1. CsRbHgGeSe4 (space group I-4): PET-OMAD-S (machine-learned potential) (remark: doubtful: the cell and its end members may not have kept one structure) Rb2HgGeSe4–Cs2HgGeSe4 mixing energy (I-4 endmembers as reference) 9.185 meV per atom